DFT results

When Bi in the Si(001) surface at a strain of +1.5% and Br chemical potential Δμ = −0.4 eV is calculated with VASP (PBE), the surface free energy is 0.678 J/m², the potential for clearing is -0.963 eV, the average surface stress f is -0.0502 N/m, the distance to the nearest phase transition is 0.52 eV and the E_segr is -1.96 eV.
We ran DFT (r2SCAN) on Ge in Si(001) at −1.5% strain under As at Δμ = −0.13 eV and found that its surface free energy is 0.513 J/m², its potential for clearing is -0.979 eV, its average surface stress f is 1.83 N/m, its distance to the nearest phase transition is 0.85 eV and its E_segr is -0.000114 eV.
When Bi in the Ge(001) surface at a strain of +2% and As chemical potential Δμ = −0.32 eV is calculated with DFT (r2SCAN), the surface free energy is 0.753 J/m², the potential for clearing is -0.615 eV, the distance to the nearest phase transition is 0.29 eV and the E_segr is -1.87 eV.
We ran r2SCAN, for its lowest face on LiY2CCl2 (space group P-3m1) and found that its surface energy is 0.40 J/m² and its work function is 1.76 eV.
When barium magnesium tetrafluoride (BaMgF4) (space group Cmc2_1) is calculated with r2SCAN, for its lowest face, the surface energy is 0.37 J/m² and the ionization potential of the surface is 8.51 eV.
We ran PBEsol, for its lowest face on BaAuSi (space group P2_13) and found that its surface energy is 0.74 J/m² and its work function is 2.31 eV.